First-principles data

According to DFT-LDA, PtPdSi2 (space group P4/mmm, No. 123) (remark: doubtful: it includes the strain energy of another functional's geometry) has a relative total energy (Fm-3m phase taken as zero) of 24.50 meV per atom. According to DFT-LDA, AuPF6 (space group F-43m, No. 216) (remark: doubtful: it includes the strain energy of another functional's geometry) has a relative total energy (Fm-3m phase taken as zero) of -39.84 meV per atom.